At the r2SCAN on r2SCAN+rVV10 geometries level, one He atom in TiSi2O6 with an amorphous structure (at one cell's bottleneck, in a ring of 3 Ti, 3 Si and 6 O atoms, centred 2.26 Å from the nearest atom of the undisturbed glass, closest contact He to O 2.40 Å) (remark: not checked against measurements; a learned potential made the glass; counted from a lower form of the glass) shows a diffusion barrier (highest point on the lowest-barrier path through the glass, relative to the lowest-energy site) of 0.29 eV.

At the r2SCAN+rVV10 level, one Ne atom in ZnSnO3 with an amorphous structure (at one cell's bottleneck, in a ring of 4 Sn, 1 Zn and 5 O atoms, centred 1.63 Å from the nearest atom of the undisturbed glass, closest contact Ne to O 2.20 Å) (remark: not checked against measurements; a learned potential made the glass; the energy may include a settling of the glass; a lower site may be missing) shows a diffusion barrier (highest point on the lowest-barrier path through the glass, relative to the lowest-energy site) of 1.57 eV.